Computed values

Formula  System  Method  Remark  Lower limit of the common logarithm of the Mo(110)-to-Ta<sub>2</sub>O<sub>5</sub> uptake-rate ratio at 400 °C  Lower limit of the common logarithm of the Mo(110)-to-Ta<sub>2</sub>O<sub>5</sub> uptake-rate ratio at 550 °C  Upper limit of the common logarithm of the uptake rate on Mo(110) divided by that on Ta<sub>2</sub>O<sub>5</sub>, 400 °C  Upper limit of the common logarithm of the uptake rate on Mo(110) divided by that on Ta<sub>2</sub>O<sub>5</sub>, 550 °C
bare molybdenum(110) versus amorphous Ta<sub>2</sub>O<sub>5</sub>, OH coverage 4.7 nm⁻²  initial uptake of MoCl5 after the inhibitor 3-hexyne (100 Pa; a full layer wherever it stays), p<sub>precursor</sub> = 10 Pa  transition-state theory on optB88-vdW//r2SCAN+rVV10 (no better than guessing on published processes)  r2SCAN+rVV10 missed its lab check on sticking probabilities; first steps on ideal surfaces, not a film's selectivity; one patch of a glass that a learned potential made; the limits are for a further step that takes 1 s or no time; the slab has a lower form; this approach missed its lab check on selectivity; uptake on Mo(110) is rough; uptake on Ta2O5 may be too high  -4.6  -7.0  -0.1  -0.4